First-principles data

At the DFT-PBEsol level, marcasite OsN2 (remark: without LO-TO splitting) shows a highest Γ-point phonon frequency of 854 cm-1. According to rVV10, Sn2S3 (space group P-3m1) (remark: without LO-TO splitting) has a highest Γ-point phonon frequency of 270 cm-1. According to EAM (force field), monoclinic Au3Ag2 (space group C2/m, monoclinic) (+2.4% (001) biaxial strain, out-of-plane dimension fixed) (remark: without LO-TO splitting) has a highest Γ-point phonon frequency of 137 cm-1. At the DFT-HSE06 level, orthorhombic Ni2Fe3 (space group Immm, orthorhombic) (remark: doubtful: it relaxed to a cell whose proportions differ from the given one's by over 8%; without LO-TO splitting) shows a highest Γ-point phonon frequency of 264 cm-1. According to EAM (force field), cubic PtPdAl2 (space group Fm-3m, cubic) (remark: without LO-TO splitting) has a highest Γ-point phonon frequency of 230 cm-1. At the DFT-PBEsol level, B19 WIr (biaxially strained by -0.75% in the (010) plane) (remark: without LO-TO splitting) shows a highest Γ-point phonon frequency of 196 cm-1. According to DFT-PBEsol, tetragonal VFePtPd (space group I-4m2, tetragonal) (remark: doubtful; without LO-TO splitting) has a highest Γ-point phonon frequency of 214 cm-1. At the r2SCAN+D3(BJ)-ATM level, trigonal K6OPo2 (space group P-3m1, trigonal) (remark: without LO-TO splitting) shows a highest Γ-point phonon frequency of 294 cm-1.